DFT results

crystal  space group  case  theory  remark  electron band mass [mₑ]  measured
Ga3InAlN5 (gallium indium aluminum nitride)  R3m  -  revTPSS  -  0.26  -
LiCdI3 (lithium cadmium iodide)  C2/m  -  r2SCAN+D3(BJ)  -  0.37  -
Cu2HgSiSeS2Te  Cm  uniaxial strain ∥ [001]: +2%  DFT-PBEsol  doubtful: the gap is so narrow that the bands may be inverted  0.11  -
C8H6S2  P21/c  -1.5% uniaxial strain along [001]  r2SCAN+D3(BJ)  doubtful  2.93  -
C2N2S3  Pnma  at 4 GPa  rev-vdW-DF2  -  0.71  -
Sr2Bi2O2S3  C2/m  -  DFT (r2SCAN)  -  0.42  -
C2Cl4N3P  Cmcm  (001) in-plane biaxial strain of +0.5%  SCAN+rVV10  doubtful  5.09  -
rock-salt strontium oxide  -  (110) in-plane biaxial strain of +2%  TASK  doubtful  0.54  unstrained SrO (Fm-3m): electron mass 0.77 m_e (polaron, Hall mobility)
InAlPAs  P3m1  -  DFT-PBEsol  -  0.09  -
K5AgO2Te  P4/mmm  -  DFT (r2SCAN)  -  1.13  -
BiGaTeO6  P312  -  DFT-PBEsol  -  0.51  -
KAgCdS2 (potassium silver cadmium sulfide)  P2/c  -  DFT-PBEsol  -  0.50  -
In5AlP6 (indium aluminum phosphide)  Pm  (010) in-plane biaxial strain of +2.25%  GLLB-SC  -  0.10  -
SnS2  Fd-3m  at 2 GPa  GLLB-SC  -  0.42  -
Lu8O8H7F  R3m  P = 10 GPa  DFT-PBEsol  -  0.83  -
Bi2Ge3O9  P6_3/m  (11-20) in-plane biaxial strain of -2.4%  rev-vdW-DF2  -  1.17  -
In3Al2Sb2As3  Imm2  -  EV93  -  0.05  -
ZnGaAlS4  I-4  -1.2% biaxial strain in the (001) plane  DFT (r2SCAN)  -  0.29  -
Hf2Te3OCl4  Cm  -  rev-vdW-DF2  -  0.78  -
Ba2CN2Cl2  C2/m  using the Eu2CN2Cl2 cell parameters  optB86b-vdW+U+SOC  doubtful  1.80  -
ZrSi2O6  C222  P = 5 GPa  SCAN  -  0.58  -
Ba3CaW2O6F8  P1  -  DFT-PBEsol  doubtful  2.93  -
C4Cl3CoO4Pb  R3  -  HSE06+D3  -  2.66  -
Be2ZnS2Se  Cmc2_1  -  DFT-PBEsol  -  0.41  -
Mg3Al2P4 (magnesium aluminum phosphide)  C2/c  P = 6 GPa  vdW-DF3-opt1  doubtful  0.38  -
scheelite-type PbWO4  I41/a  +1% uniaxial strain along [001], other dimensions held  DFT (r2SCAN)  -  1.02  -
BaSr3O3 (barium strontium oxide)  Imm2  -  PBEsol+D3(BJ)  doubtful  0.25  -
orthorhombic cesium lead bromide  -  -  r2SCAN+rVV10  -  0.70  -
MgCd3ZnS3Se2  P1  ordered P1 structure with 47% unlike-atom pairs  WC  -  0.13  -
HgZn3S4  R3m  -  GAM  -  0.16  -
C10H6Ga2F4N4  C2/m  +1.5% uniaxial strain along [001]  r2SCAN+rVV10  -  3.04  -
CsSb  P21/c  -  revTPSS  -  0.45  -